Simulation summary

Ca3Ni2In7 (space group Cmmm) was studied in r2SCAN, where its optical dielectric constant (real part, 633 nm) equals -15 and its imaginary permittivity ε″ at 633 nm equals 17.
Ti2Si2AsSe (space group P4mm) was studied in r2SCAN, where its optical dielectric constant (real part, 633 nm) equals 14 and its imaginary permittivity ε″ at 633 nm equals 20.
Al3Ga5Ca2 (space group P-4m2) was studied in r2SCAN, where its optical dielectric constant (real part, 633 nm) equals 4.6 and its imaginary permittivity ε″ at 633 nm equals 35.
Ba2AuSi2 (space group C2/m) was studied in r2SCAN, where its optical dielectric constant (real part, 633 nm) equals 4.5 and its imaginary permittivity ε″ at 633 nm equals 13.